Computed values

compound & case & method & remark & result \\
\hline
the gas-phase insertion SiCl(CH3)3 + SiCl2 → CH3SiCl(CH3)SiCl2CH3 & - & transition-state theory with Eckart tunneling on PBE0-D3(BJ)//ωB97X-D3(BJ) & the same calculation in ωB97M-V missed its lab check on rates; may be far slower at low pressure & log₁₀ of the second-order rate constant (cm³ molecule⁻¹ s⁻¹) in the infinite-pressure limit at 100 °C -27.8; log₁₀ of the second-order rate constant (cm³ molecule⁻¹ s⁻¹) in the infinite-pressure limit at 200 °C -25.2; log₁₀ of the second-order rate constant (cm³ molecule⁻¹ s⁻¹) in the infinite-pressure limit at 300 °C -23.5; log₁₀ of the second-order rate constant (cm³ molecule⁻¹ s⁻¹) in the infinite-pressure limit at 400 °C -22.3 \\
gas-phase reaction TaF4(OEt) → TaF4 + OEt & - & a collision-limit estimate on CCSD(T)//PBE0-D3(BJ) & not checked against measurements & log10 of the upper limit to the high-pressure-limit rate constant (s⁻¹) at 200 °C -31.3; log10 of the upper limit to the high-pressure-limit rate constant (s⁻¹) at 300 °C -22.4; log10 of the upper limit to the high-pressure-limit rate constant (s⁻¹) at 400 °C -16.1 \\
low-density a-InGaZnO₄ model with ρ = 5.24 g·cm⁻³ & O atom (bonded to 2 In, 1 Ga and 1 Zn; 3.50 Å from the defect) at interstitial H (charge -1; as a hydroxyl; nearest metals Zn at 2.6 Å, In at 2.7 Å, In at 2.7 Å, Ga at 3.0 Å and Ga at 3.3 Å) & LAK on r2SCAN geometries & such values missed their lab check; a learned potential made the glass; metals trap two of the electrons, and in HSE06 such forms are almost never as stable as charge +1; includes a lasting rearrangement of the glass & electric quadrupole coupling constant C_Q of the O-17 nucleus 2.82 MHz \\
a free-standing (111) film of 5 cation layers cut from polar orthorhombic (Pca21) ZrO2 & polar axis c, with 3 H2O taken up on each face per 46 Å² cell & one-shot HSE06 on r2SCAN+rVV10 orbitals and geometries & the same calculation in r2SCAN+rVV10 missed its lab check; includes the effect of the field from its faces' net charge & integral adsorption energy per H₂O, starting from the uncovered film (negative for exothermic uptake) -1.096 eV \\